Computed values

Crystal  Space group  System  Functional  Result  experimental value
silicon(IV) selenide  P2₁/c, #14  point defect Bi_Si (site 1 of 2), 1/8 substitution  r2SCAN+D3(BJ)  theoretical widest gap near the Fermi level 1.290 eV; theoretical gap between filled and empty levels 0.000 eV  undoped SiSe2 (phase not stated): band gap = 2.4 eV
ordered Sr₀.₅Ca₀.₅O  P4/mmm, #123  (110) slab, 17.4 Å thick film  HSE06  mean distance to the nearest neighbour 2.444 Å; distance between the film's outermost nuclei 15.12 Å; shortest distance between two atoms 2.313 Å  -
Nb₄WSe₁₀  Cm, #8  -  r2SCAN  density of states within about 0.4 eV of the Fermi level 0.590 states/eV per atom  -
Fe₂Zr₃Si₄  C2/m, #12  -  r2SCAN  lattice constant a 9.873 Å; lattice constant b 3.913 Å; lattice constant c 7.532 Å  -